Computed values

r2SCAN+rVV10//rev-vdW-DF2 run on reaction Ru(CH2CHCHCH2)(PhEt)(g) + 9 H2(g) → Ru(s) + 7/2 C2H4(g) + 5 CH4(g), PhEt: ethylbenzene (remark: this method missed its lab check, putting depositions too far uphill) finished: reaction energy (electronic) = -5.45 eV, ΔG_rxn (200 °C, each gas at 1 bar) = -4.27 eV, ΔG_rxn (300 °C, each gas at 1 bar) = -4.28 eV, ΔG_rxn (400 °C, each gas at 1 bar) = -4.25 eV
harmonic transition-state theory on optB88-vdW//rev-vdW-DF2 run on elementary step CH3CH2I* → CH3CHI* + H* on I-covered Mo(110) with 5.3 preadsorbed I atoms per nm², 1.12 nm² cell (remark: the same calculation in rev-vdW-DF2 missed its lab check on clean surfaces' barriers; the barrier may be too high, as the path starts above the reactants' lowest state; the layer rearranges into a higher form than its reference, and a lower one may exist) finished: log₁₀ of the forward rate constant k_f (s⁻¹) at 200 °C = 0.1, log₁₀ of the forward rate constant k_f (s⁻¹) at 300 °C = 2.2, log₁₀ of the forward rate constant k_f (s⁻¹) at 400 °C = 3.7, log₁₀ of the reaction probability per gas-surface collision at 300 °C, without blocking by the layer = -7.8
RPBE run on interstitial N at the coincidence interface of B20 CoSi(001) with O-terminated α-quartz SiO2(0001), one solute atom per 1.54 nm², matched at 8:7 surface cells, rotated by 0°, SiO2 strained by 2.9% and 1.8% (remark: the same calculation in r2SCAN missed its lab check; an idealized interface, with no sites tried inside the SiO2; the partner has distorted; the host has moments that may be an artifact; the interface was relaxed in a higher electronic state; the fracture surfaces are metastable; the conductor would break within itself first; the bare oxygen-rich face may have a lower form) finished: solute-induced change in the work of separation per solute atom in the Rice-Wang model, solute on the CoSi side after fracture (negative = embrittling) = -0.54 eV
HSE06 run on diamond cubic silicon, F in an interstitial position neighboring substitutional Bi, in its lowest form at each charge (remark: the pair may not be bound) finished: lowest eigenvalue of the elastic dipole tensor in charge state +2, with the Fermi level at the VBM (positive for lattice expansion) = 13.8 eV, median eigenvalue of P_ij for q = +2 and E_F = E_v (positive = lattice expansion) = 13.8 eV, maximum eigenvalue of the elastic dipole tensor P_ij for q = +2 and E_F = E_VBM (positive = expansive) = 25.8 eV
r²SCAN run on niobium disilicide [P6_222, No. 180], phosphorus trapped by the niobium vacancy, P next to 4 Nb and 9 Si, host Si displaced off the lattice sites, including the vacancy's formation, P taken from PH3 with release of H2, removed Nb referred to the pure element (remark: not checked against measurements) finished: E_sol (no ZPE) = 4.69 eV, zero-point-corrected energy of solution ΔE_sol = 4.49 eV
RPBE//r2SCAN+rVV10 run on initially bare β-Si3N4(10-10), after replacing 4.5 N per nm² by 3 Br each, reaction N(surface) + 3/2 Br2(g) → 3 Br(surface) + 1/2 N2(g), 1.32 nm² cell (remark: not checked against measurements; a rebuilt layer, which a real surface needn't reach) finished: average reaction energy from zero to this coverage = -3.66 eV
optB88-vdW//rev-vdW-DF2 run on cod* → cyclo[CCH2CH2CHCHCH2CH2CH]* + H* step on a Rh(100) slab, cod: 1,5-cyclooctadiene (remark: the same calculation in rev-vdW-DF2 missed its lab check) finished: activation barrier relative to the adsorbed reactant = 0.53 eV, E_TS − E(gas-phase reactant) = -1.75 eV
LDA on r2SCAN+rVV10 geometries run on shorted MFM stack of RuAl(110)/o-Hf0.5Zr0.5O2(001) (Pca21)/RuAl(110), 8 cation planes thick, ordered alloy, CsCl-type RuAl strained to fit the film, abrupt single-domain model, polarization counted from cubic fluorite, with 1/2 O added for each outermost cation at its top interface, polarized away from the top interface (remark: not checked against measurements) finished: out-of-plane E-field in the film (negative if depolarizing) = 0.2 MV/cm
rev-vdW-DF2 run on solid Re(C10H15)(CO)3 (C10H15 has SMILES CC1=C(C)CC(C)=C(C)[CH-]1), molecular crystal, space group P21/c, 4 formula units per primitive cell, hypothetical packing copied from the Mn analogue finished: mean Re–C bond distance = 2.182 Å, shortest O···H contact between neighbouring molecules = 2.48 Å, minimum intermolecular C–C distance = 3.36 Å, shortest O···C contact between neighbouring molecules = 3.13 Å, shortest Re···C contact between neighbouring molecules = 4.35 Å
HSE06 ΔSCF on r2SCAN geometries run on amorphous In-Ga-Zn oxide (In:Ga:Zn = 3:1:2), nearest metal to an H on metal at an O vacancy holding two H (charge 0) (remark: not checked against measurements; a learned potential made the glass; some sites include a lasting rearrangement of the glass) finished: mean shift in Zn 2p core-electron binding energy (ΔCEBE) across 5 sites where the atom is zinc, measured from that element's average in the defect-free film = 0.00 eV, min. ΔBE(Zn 2p) (5 Zn sites, vs. mean Zn BE of the defect-free film) = -0.35 eV, ΔBE(Zn 2p) relative to the Zn mean in the defect-free film (max of 5 Zn sites) = 0.49 eV, site-to-site variation (1σ) in the Zn 2p core-level shift across the 5 sites where the atom in question is Zn = 0.30 eV
ωB97X-D3(BJ) run on gas-phase abstraction Ru(cymene)(chd) + CH3 → Ru(cyclo[CH2CHCHCHCHCH])(cymene) + CH4, chd: 1,3-cyclohexadiene, cymene: p-cymene finished: r(C–H) of the reacting bond in the first reactant = 1.11 Å, C-H Mayer BO (reacting bond, reactant 1) = 0.93, first reactant's Hirshfeld charge on ruthenium = 0.32 e, C Hirshfeld charge (reaction site, first reactant) = -0.08 e
rev-vdW-DF2 run on bond-breaking step that turns adsorbed CH3CH(CH3)C(CH3)CH3 into adsorbed CH3C(CH3)C(CH3)CH3 plus hydrogen adatom on Al/Ru-terminated RuAl(110) (remark: this method missed its lab check) finished: activation barrier relative to the adsorbed reactant = 0.01 eV
RPBE on r2SCAN geometries run on Sn atom occupying an Mo site in amorphous Mo2C, mean over sites (remark: not checked against measurements; a learned potential made the glass; some hops differ from the host atom's; only 2 sites gave a value; sites were chosen for an easy hop of the host's atom) finished: E_a(vacancy hop) − E_a(Mo self-hop), from barrier difference minus vacancy binding = -1.05 eV
ωB97M-V/SMD//B3LYP-D4 run on third transition state in the aqueous cleavage of the Si-O bond of Si(CH3)F2-OSiH3 (a cluster model of a low-k organosilicate) by H3PO4, 3 further explicit waters, etchant at 1 mol/L, associative path; at this point: Si-O breaks finished: Wiberg bond order between the central Si and the leaving O = 0.21, net atomic charge of the silicon centre from intrinsic atomic orbitals = 1.90 e, q_IAO(leaving O) = -0.88 e
HISS run on F_i in amorphous In2O3, at a site where it rests at charge -1 as a fluoride ion, with F bonded to In at 2.17 Å, In at 2.19 Å, In at 2.59 Å, Fermi level at the conduction band minimum, against ½F2 (remark: a learned potential made the glass; not checked against measurements; one site in one model) finished: energy required to form the defect in charge state -1 = -3.18 eV
rev-vdW-DF2 run on Co_5 on hydroxylated monoclinic HfO2(-111) (2.3 terminal, 2.3 bridging OH per nm²), lowest form found, unreacted with the surface (remark: the same calculation in r2SCAN+rVV10 missed its lab check; rests on an intact structure that is metastable against reacting with the surface) finished: energy to split into supported clusters of 3 and 2 atoms = 1.77 eV